Simulation summary

r²SCAN+rVV10 predicts that C3H2K2O5 in P21/c has an electron mass (along b) of 3.0 m_e, an electron mass (at 17° from [10−1]) of 4.5 m_e and an electron mass (at 16° from [101]) of 10 m_e.
r²SCAN+rVV10 predicts that CsAsPo2 in R-3m, rhombohedral has an electron mass (in the ab plane) of 0.045 m_e and an electron mass (along c) of 0.45 m_e.
r²SCAN+rVV10 predicts that ordered FrI0.25Cl0.75 in Cmmm, orthorhombic has an electron mass (along a) of 0.35 m_e, an electron mass (along b) of 0.35 m_e and an electron mass (along c) of 0.36 m_e.
r²SCAN+rVV10 gives CsKAgBr3 in P21/m, monoclinic an electron mass (along b) of 0.42 m_e, an electron mass (at 4° from c) of 0.61 m_e and an electron mass (at 4° from the normal to the bc plane) of 0.91 m_e.
r²SCAN gives La2Hf2O7 in Cmc21, orthorhombic an electron mass (along a) of 0.75 m_e, an electron mass (along c) of 6.5 m_e and an electron mass (along b) of 8.3 m_e.
r²SCAN+rVV10 predicts that Fr2KTaTe4 in I-42m, tetragonal has an electron mass (in the ab plane) of 0.85 m_e and an electron mass (along c) of 0.96 m_e.
r²SCAN+U predicts that VH2P3O10 in P21/c has an electron mass (along b) of 19 m_e.
r²SCAN predicts that La2GeO4Se in Pbcm has an electron mass (along a) of 5.3 m_e, an electron mass (along c) of 5.5 m_e and an electron mass (along b) of 8.2 m_e.
r²SCAN predicts that GaPaSnO6 in P-31c, trigonal has an electron mass (in the ab plane) of 47 m_e and an electron mass (along c) of 22 m_e.
r²SCAN+rVV10 gives Hg3SiS2F6 in P-3m1 an electron mass (in the ab plane) of 0.64 m_e and an electron mass (along c) of 0.95 m_e.
r²SCAN+U predicts that KZnCrF6 in P-31c, trigonal has an electron mass (in the ab plane) of 16 m_e.
r²SCAN gives Rb3Pt2O4 in Cmcm, orthorhombic an electron mass (along c) of 6.7 m_e and an electron mass (along b) of 47 m_e.
r²SCAN+U predicts that Cs2WOF5 in I4mm, tetragonal has an electron mass (in the ab plane) of 9.0 m_e and an electron mass (along c) of 9.8 m_e.
r²SCAN+rVV10 predicts that Sb2OF8 in P2/c, monoclinic has an electron mass (at 5° from [10−1]) of 0.92 m_e, an electron mass (along b) of 1.0 m_e and an electron mass (at 28° from the normal to the bc plane) of 1.3 m_e.
r²SCAN predicts that CdZn3Al8S16 in R3m has an electron mass (in the ab plane) of 0.45 m_e and an electron mass (along c) of 0.48 m_e.
r²SCAN gives KCu(HSeO3)2Cl in P2/c, monoclinic an electron mass (at 15° from a) of 12 m_e and an electron mass (at 15° from the normal to the ab plane) of 18 m_e.
r²SCAN+U gives BiCoPaO5 in C2/c an electron mass (at 11° from [101]) of 1.3 m_e, an electron mass (along b) of 3.0 m_e and an electron mass (at 4° from [10−1]) of 6.6 m_e.
r²SCAN gives Ba3Ca4Sn4 in Immm, orthorhombic an electron mass (along a) of 0.28 m_e, an electron mass (along b) of 0.31 m_e and an electron mass (along c) of 0.94 m_e.
r²SCAN predicts that ScAl(BO3)2 in R-3 has an electron mass (in the ab plane) of 2.9 m_e and an electron mass (along c) of 11 m_e.
r²SCAN+rVV10 gives CH7N9 in P21/c an electron mass (along b) of 5.6 m_e and an electron mass (at 3° from c) of 9.9 m_e.
r²SCAN+rVV10 gives K3La2NdTe6 in C2/m, monoclinic an electron mass (along b) of 0.50 m_e, an electron mass (along a) of 0.50 m_e and an electron mass (normal to the ab plane) of 0.68 m_e.
r²SCAN predicts that RaLaF5 in C2/c, monoclinic has an electron mass (at 2° from c) of 18 m_e.
r²SCAN+rVV10 gives La12Mn3Al4Se28 in P1 an electron mass (at 9° from the normal to the ac plane) of 4.5 m_e, an electron mass (at 3° from a) of 8.0 m_e and an electron mass (at 12° from the normal to the ab plane) of 12 m_e.
r²SCAN gives CoSF in P2/m, monoclinic an electron mass (along b) of 1.1 m_e, an electron mass (at 20° from [10−1]) of 1.1 m_e and an electron mass (at 6° from [101]) of 2.4 m_e.
r²SCAN predicts that Rb2CuAgH4 in Fddd, orthorhombic has an electron mass (along a) of 0.27 m_e, an electron mass (along b) of 0.49 m_e and an electron mass (along c) of 0.61 m_e.
r²SCAN predicts that RbGa(SeO4)2 in C2/m has an electron mass (along b) of 0.41 m_e, an electron mass (at 5° from a) of 0.64 m_e and an electron mass (at 5° from the normal to the ab plane) of 0.85 m_e.
r²SCAN gives Sr2(PO4)I in P21/c, monoclinic an electron mass (along b) of 0.35 m_e, an electron mass (along c) of 0.37 m_e and an electron mass (normal to the bc plane) of 0.61 m_e.
r²SCAN+rVV10 predicts that K2BeTe2 in Ibam, orthorhombic has an electron mass (along c) of 0.62 m_e, an electron mass (along a) of 0.71 m_e and an electron mass (along b) of 1.0 m_e.
r²SCAN gives CaZrWO6 in P-31c, trigonal an electron mass (in the ab plane) of 4.3 m_e and an electron mass (along c) of 5.1 m_e.
r²SCAN gives Pb7TeO13 in R3m, rhombohedral an electron mass (in the ab plane) of 0.47 m_e and an electron mass (along c) of 0.70 m_e.
r²SCAN predicts that bridgmanite (MgSiO3) in Pnma has an electron mass (along a) of 0.45 m_e, an electron mass (along b) of 0.45 m_e and an electron mass (along c) of 0.47 m_e.
r²SCAN+rVV10 gives FrNpSe2 in P63/mmc, hexagonal an electron mass (in the ab plane) of 0.43 m_e and an electron mass (along c) of 1.2 m_e.